DFT results

SevenNet-l3i5 (machine-learned potential) gives the (11-20) facet of trigonal LaMnSbO6 (P312) (slab thickness = 7.7 Å) a γ_surf of 1.09 J/m^2.
r²SCAN+SOC predicts that tetragonal Hf3Zr2CN4 (I4/mmm) (remark: doubtful) has a mean density of states in a window of roughly ±0.4 eV centred on EF of 0.255 states/eV per atom.
HSE gives Sn4PSe3 (I4/mmm) a mean density of states in a window of roughly ±0.2 eV centred on EF of 0.340 states/eV per atom.
PBEsol+D3(BJ) predicts that the (11-20) facet of rhombohedral Ga3AlAs3Sb (R3m) (slab thickness = 10.2 Å) has an E_vac − E_VBM of 4.79 eV.
PET-OMAD-S+D3(BJ) (machine-learned potential) predicts that monoclinic Rb4K4Ag4AsP3 (Cm) has a formation energy of -0.34 eV atom⁻¹.
MS0 predicts that a Bi substitutional on Se (Bi_Se) (site 2 of 3) in a sheet of NiTa2Se6 (on 1 of 18 sublattice sites) (remark: doubtful) has a WF of 5.04 eV.
MS-PBEl predicts that the (100) facet of triclinic HgTl4S2 (P-1) (slab thickness = 15.5 Å) (remark: doubtful: it includes the strain energy of another functional's geometry) has a γ_surf of 0.11 J/m^2.
PBEsol+DMFT gives Fe12Ir2AlSn (P2/m) a largest persistent d-electron local moment in the paramagnet of 2.312 μ_B and a max. d-shell μ_inst of 2.624 μ_B.
GGA-PBEsol gives the (010) surface of CaP4 (P21/c) (7.7 Å film) a γ_surf of 0.83 J/m^2.
GGA-PBEsol predicts that rhombohedral Zr4Co7Ge3Si3 (R3m) has a mean density of states in a window of roughly ±0.4 eV centred on EF of 0.524 states/eV per atom.
GGA-PBEsol gives Y6C2N (C2/m) a formation energy of -0.63 eV atom⁻¹.
HSE predicts that the (001) facet of orthorhombic LuScO3 (Pnma) (slab thickness = 10.6 Å) has a mean nearest-neighbour (NN) spacing of 2.081 angstrom, a film thickness t from the outermost nuclear positions of 9.570 angstrom and a minimum nearest-neighbour distance of 2.015 angstrom.
r²SCAN+D3(BJ) gives CuSnO2 (P4mm) (remark: doubtful: the cell and its end members may not have kept one structure) an enthalpy of mixing ΔH_mix from the P4/nmm end members SnO and CuO of 58.92 meV atom⁻¹.
GGA-PBEsol gives Au substituting for Ge in chalcopyrite CdGeP2 (I-42d) (1 in 10) a substitutional energy of 1.85 eV.
HSE predicts that orthorhombic WMo5Ir4Pt2 (Pmm2) has a mean density of states in a window of roughly ±0.4 eV centred on EF of 0.493 states/eV per atom.
r²SCAN+rVV10 gives monoclinic CoCrP2 (P21/m) a mean density of states in a window of roughly ±0.4 eV centred on EF of 0.602 states/eV per atom.
r²SCAN gives RbSn2Br5 (I4/mcm) a formation energy of -1.27 eV atom⁻¹.
r²SCAN+rVV10 predicts that a Pd substitutional on Cu (Pd_Cu) in 2H beta-CuCNS (on 1 of 8 sublattice sites) has a substitutional energy of 1.15 eV.
HSE predicts that the (110) surface of RhNiAl2 (Fm-3m) (4.1 Å film) has a mean density of states in a window of roughly ±0.2 eV centred on EF of 0.467 states/eV per atom.
GGA-PBEsol gives a neutral Sn-on-Pd antisite defect (Sn_Pd) (site 5 of 5) in tetragonal TiPd12Sn3 (P4/mmm) (32 atoms per supercell, pure elements as reference) an energy of formation of 0.89 eV.
MACE-MPA-0 (machine-learned potential) predicts that As substituting for Se (site 2 of 6) in MgCd2Se3 (Cm) (1 in 12) has a substitutional energy of 1.44 eV.
HSE gives the (100) facet of tetragonal Rb2PBr5 (I4mm) (slab thickness = 15.4 Å) an E_vac − E_VBM of 6.31 eV.
HSE gives the (110) facet of monoclinic WPt3Ni (C2/c) (slab thickness = 8.4 Å) a WF of 5.10 eV.
HISS predicts that the (10-10) facet of hexagonal Sc6MnAs2 (P-62m) (slab thickness = 6.2 Å) has a WF of 2.71 eV.